First-principles data

initially bare α-Al2O3(0001), then modified (O replaced by 2 F: 7.3 per nm²), recoil ejection of AlF from the surface, kick along the outward normal to the group AlF as a whole with ligands that it shared with its neighbours, which has 2 Al-O, 3 Al-F and 1 F-Al bonds to the surface and whose Al lies 1.30 Å below the highest atom, 1.37 nm² cell at 0 K, one trajectory after a recoil of 8.921 eV, the departing fragment being the kicked atoms with any ligands that hung on them, less any that have broken away; r2SCAN molecular dynamics (remark: may be off, as the trajectory didn't conserve energy well); perpendicular kinetic energy of the ejecting fragment, t = 119.73 fs 0.43 eV; perpendicular kinetic energy of the ejecting fragment, t = 210.29 fs 0.02 eV
reconstructed clean m-HfO2(001) surface, subsequently with O exchanged for 2 F (2.8 per nm²), recoil ejection of HfF2 from the surface, E_kick = 21.6 eV away from the surface along its normal, on HfF2 as a whole incl. bridging ligands, single run, 4 Hf-O and 2 F-Hf anchoring bonds, Hf 1.21 Å below the topmost atom, 1.06 nm² cell, 0 K, fragment tracked as kicked atoms with attached ligands, dissociated ones removed; r2SCAN molecular dynamics; perpendicular kinetic energy of the ejecting fragment, t = 113.37 fs 4.82 eV; perpendicular kinetic energy of the ejecting fragment, t = 140.59 fs 3.82 eV; perpendicular kinetic energy of the ejecting fragment, t = 169.65 fs 2.84 eV; perpendicular kinetic energy of the ejecting fragment, t = 201.2 fs 2.59 eV
Si(110), with one H on each top Si atom, then modified (added HCl: 2.4 per nm²), recoil ejection of SiHCl2 from the surface, kick along the outward normal to the group SiHCl2 as a whole, which has 1 Si-Si bond to the surface and whose Si lies 1.19 Å below the highest atom, 1.25 nm² cell at 0 K, one trajectory after a recoil of 6.352 eV, the departing fragment being the kicked atoms with any ligands that hung on them, less any that have broken away; r2SCAN molecular dynamics; perpendicular kinetic energy of the ejecting fragment, t = 16.19 fs 5.60 eV; perpendicular kinetic energy of the ejecting fragment, t = 31.59 fs 4.58 eV; perpendicular kinetic energy of the ejecting fragment, t = 49.19 fs 3.54 eV; perpendicular kinetic energy of the ejecting fragment, t = 68.99 fs 2.71 eV; perpendicular kinetic energy of the ejecting fragment, t = 93.19 fs 2.36 eV; perpendicular kinetic energy of the ejecting fragment, t = 117.39 fs 1.91 eV
α-quartz SiO2(0001) bearing 9.7 geminal silanols/nm² in which 6.3 OH/nm² were exchanged for F, recoil ejection of SiF2 from the surface, SiF2 launched outward along the surface normal with 17.77 eV, all its atoms at one velocity, 2 Si-O surface bonds, Si 1.28 Å below the highest atom, 1.44 nm² cell at 0 K, single run, the outgoing fragment being the kicked atoms with any ligands still hanging on, minus any that broke away; r2SCAN molecular dynamics (remark: may be off, as the trajectory didn't conserve energy well); perpendicular kinetic energy of the ejecting fragment, t = 278.23 fs 0.19 eV; perpendicular kinetic energy of the ejecting fragment, t = 344.23 fs 0.37 eV
bare rutile GeO2(110), recoil ejection of Ge from the surface, kick along the outward normal to the Ge atom, which has 6 Ge-O bonds to the surface and lies 1.09 Å below the highest atom, 1.07 nm² cell at 0 K, one trajectory after a recoil of 9.053 eV, the departing fragment being the kicked atoms with any ligands that hung on them, less any that have broken away; r2SCAN molecular dynamics (remark: may be off, as the trajectory didn't conserve energy well); perpendicular kinetic energy of the ejecting fragment, t = 10.76 fs 6.69 eV; perpendicular kinetic energy of the ejecting fragment, t = 25.04 fs 4.23 eV; perpendicular kinetic energy of the ejecting fragment, t = 42.11 fs 3.16 eV; perpendicular kinetic energy of the ejecting fragment, t = 60.11 fs 1.91 eV; perpendicular kinetic energy of the ejecting fragment, t = 87.11 fs 0.84 eV; perpendicular kinetic energy of the ejecting fragment, t = 132.11 fs 0.18 eV
H/Cu(111) at a coverage of 9.1 atoms/nm², recoil ejection of CuH from the surface, CuH kicked as a unit along the outward surface normal, shared ligands included, 9 Cu-Cu, 1 Cu-H and 2 H-Cu surface bonds, Cu 0.93 Å below the topmost atom, 0.66 nm² supercell, T = 0 K, one 5.359 eV recoil trajectory, fragment taken as the kicked atoms with whatever ligands clung to them, less any lost; r2SCAN molecular dynamics; perpendicular kinetic energy of the ejecting fragment, t = 13.99 fs 4.89 eV; perpendicular kinetic energy of the ejecting fragment, t = 27.11 fs 4.58 eV; perpendicular kinetic energy of the ejecting fragment, t = 40.23 fs 3.94 eV; perpendicular kinetic energy of the ejecting fragment, t = 55.63 fs 2.90 eV; perpendicular kinetic energy of the ejecting fragment, t = 75.43 fs 1.89 eV; perpendicular kinetic energy of the ejecting fragment, t = 99.63 fs 0.96 eV